Computed values

- Re3N (P-6m2), r2SCAN structure: LAK + Boltzmann transport with a constant mean free path (remark: not checked against measurements) transverse orbital magnetoresistance Δρ/ρ at Bλ = 100 T nm (averaged over three axes) 0.21 %, transverse orbital magnetoresistance Δρ/ρ at Bλ = 1000 T nm (averaged over three axes) 9.3 %, orbital magnetoresistance with field parallel to current (average of three axes, B times mean free path = 100 T nm) 0.053 %, orbital magnetoresistance with field parallel to current (average of three axes, B times mean free path = 1000 T nm) 2.3 %
- SrRh2Ge2 (I4/mmm), r2SCAN structure: PBEsol + Boltzmann transport with a constant mean free path (remark: not checked against measurements) transverse orbital magnetoresistance Δρ/ρ at Bλ = 100 T nm (averaged over three axes) 0.68 %, transverse orbital magnetoresistance Δρ/ρ at Bλ = 1000 T nm (averaged over three axes) 19 %, orbital magnetoresistance with field parallel to current (average of three axes, B times mean free path = 100 T nm) 0.14 %, orbital magnetoresistance with field parallel to current (average of three axes, B times mean free path = 1000 T nm) 4.0 %
- LaNi2In (Pmma), r2SCAN structure, axes b < a < c: HSE06 + Boltzmann transport with a constant mean free path (remark: not checked against measurements) transverse orbital magnetoresistance Δρ/ρ at Bλ = 100 T nm (averaged over three axes) 2.2 %, transverse orbital magnetoresistance Δρ/ρ at Bλ = 1000 T nm (averaged over three axes) 52 %, orbital magnetoresistance with field parallel to current (average of three axes, B times mean free path = 100 T nm) 1.1 %, orbital magnetoresistance with field parallel to current (average of three axes, B times mean free path = 1000 T nm) 20 %
- MgGa2 (P6_3/mmc), r2SCAN structure: HSE06 + Boltzmann transport with a constant mean free path (remark: not checked against measurements) transverse orbital magnetoresistance Δρ/ρ at Bλ = 100 T nm (averaged over three axes) 2.1 %, transverse orbital magnetoresistance Δρ/ρ at Bλ = 1000 T nm (averaged over three axes) 57 %, orbital magnetoresistance with field parallel to current (average of three axes, B times mean free path = 100 T nm) 0.64 %, orbital magnetoresistance with field parallel to current (average of three axes, B times mean free path = 1000 T nm) 11 %
- PtTe (R-3m), r2SCAN structure: PBEsol + Boltzmann transport with a constant mean free path (remark: not checked against measurements; without dispersion, so weakly bound layers or chains may lie too far apart) transverse orbital magnetoresistance Δρ/ρ at Bλ = 100 T nm (averaged over three axes) 0.82 %, transverse orbital magnetoresistance Δρ/ρ at Bλ = 1000 T nm (averaged over three axes) 25 %, orbital magnetoresistance with field parallel to current (average of three axes, B times mean free path = 100 T nm) 0.60 %, orbital magnetoresistance with field parallel to current (average of three axes, B times mean free path = 1000 T nm) 22 %
- hexagonal ditantalum nitride (P-31m), r2SCAN structure: r²SCAN + spin-orbit coupling + Boltzmann transport with a constant mean free path (remark: not checked against measurements) transverse orbital magnetoresistance Δρ/ρ at Bλ = 100 T nm (averaged over three axes) 0.38 %, transverse orbital magnetoresistance Δρ/ρ at Bλ = 1000 T nm (averaged over three axes) 23 %, orbital magnetoresistance with field parallel to current (average of three axes, B times mean free path = 100 T nm) 0.17 %, orbital magnetoresistance with field parallel to current (average of three axes, B times mean free path = 1000 T nm) 9.6 %
- ZrRhGa (P-62m), r2SCAN structure: PBEsol + Boltzmann transport with a constant mean free path (remark: not checked against measurements) transverse orbital magnetoresistance Δρ/ρ at Bλ = 100 T nm (averaged over three axes) 1.6 %, transverse orbital magnetoresistance Δρ/ρ at Bλ = 1000 T nm (averaged over three axes) 50 %, orbital magnetoresistance with field parallel to current (average of three axes, B times mean free path = 100 T nm) 0.58 %, orbital magnetoresistance with field parallel to current (average of three axes, B times mean free path = 1000 T nm) 15 %
- C14 CaMg2, r2SCAN structure: PBEsol + Boltzmann transport with a constant mean free path (remark: not checked against measurements) transverse orbital magnetoresistance Δρ/ρ at Bλ = 100 T nm (averaged over three axes) 7.0 %, transverse orbital magnetoresistance Δρ/ρ at Bλ = 1000 T nm (averaged over three axes) 120 %, orbital magnetoresistance with field parallel to current (average of three axes, B times mean free path = 100 T nm) 3.1 %, orbital magnetoresistance with field parallel to current (average of three axes, B times mean free path = 1000 T nm) 35 %
- SrPdIn4 (Cmcm), r2SCAN structure, axes a < c < b: HSE06 + Boltzmann transport with a constant mean free path (remark: not checked against measurements) transverse orbital magnetoresistance Δρ/ρ at Bλ = 100 T nm (averaged over three axes) 3.8 %, transverse orbital magnetoresistance Δρ/ρ at Bλ = 1000 T nm (averaged over three axes) 72 %, orbital magnetoresistance with field parallel to current (average of three axes, B times mean free path = 100 T nm) 1.5 %, orbital magnetoresistance with field parallel to current (average of three axes, B times mean free path = 1000 T nm) 22 %
- Ca5Ir (Pnma), r2SCAN structure, axes c < a < b: r²SCAN + spin-orbit coupling + Boltzmann transport with a constant mean free path (remark: not checked against measurements) transverse orbital magnetoresistance Δρ/ρ at Bλ = 100 T nm (averaged over three axes) 7.9 %, transverse orbital magnetoresistance Δρ/ρ at Bλ = 1000 T nm (averaged over three axes) 130 %, orbital magnetoresistance with field parallel to current (average of three axes, B times mean free path = 100 T nm) 3.8 %, orbital magnetoresistance with field parallel to current (average of three axes, B times mean free path = 1000 T nm) 36 %
- Hf3Nb2Ga3 (P63/mcm), r2SCAN structure: HSE06 + Boltzmann transport with a constant mean free path (remark: not checked against measurements) transverse orbital magnetoresistance Δρ/ρ at Bλ = 100 T nm (averaged over three axes) 2.8 %, transverse orbital magnetoresistance Δρ/ρ at Bλ = 1000 T nm (averaged over three axes) 55 %, orbital magnetoresistance with field parallel to current (average of three axes, B times mean free path = 100 T nm) 1.3 %, orbital magnetoresistance with field parallel to current (average of three axes, B times mean free path = 1000 T nm) 20 %
- PtAg3 (Pm-3m), r2SCAN structure: PBEsol + Boltzmann transport with a constant mean free path (remark: not checked against measurements) transverse orbital magnetoresistance Δρ/ρ at Bλ = 100 T nm (averaged over three axes) 1.8 %, transverse orbital magnetoresistance Δρ/ρ at Bλ = 1000 T nm (averaged over three axes) 22 %, orbital magnetoresistance with field parallel to current (average of three axes, B times mean free path = 100 T nm) 0.15 %, orbital magnetoresistance with field parallel to current (average of three axes, B times mean free path = 1000 T nm) 2.5 %